Calculated properties

1. Mg2AgIn [P4/mmm]: DFT (r2SCAN) volume 20.2 Å³ per atom